First-principles data

An O atom (neighbours Ga at 1.84 Å (which has 4 O), Zn at 1.89 Å (4 O), Zn at 1.96 Å (4 O)) in InGaZnO4 in a low-density amorphous state at 5.53 g/cm³ (defect-free, melt-quenched sample 1, broadened by 1 eV, energy scale aligned to the experimental peak of ZnO) was studied in r2SCAN with half a core hole (remark: such values missed their lab check; a learned potential made the glass), where its onset of the O K-edge absorption (where the cross-section reaches 0.25 Mb) equals 532.39 eV, its centroid of the O K-edge absorption (over 528 to 548 eV) equals 539.19 eV, its peak energy of the O K-edge absorption (1st of 2 peaks) equals 534.4 eV and its peak energy of the O K-edge absorption (2nd of 2 peaks) equals 538.8 eV.